Computed values

Measurements on Sc2O3 (Ia-3) find a refractive index of 1.994 (at 589 nm).
Q: What does HSE06 hybrid DFT give for cubic scandia (remark: of the electrons alone, at long wavelengths)?
A: The refractive index n is 1.98 and the double refraction is 0.000.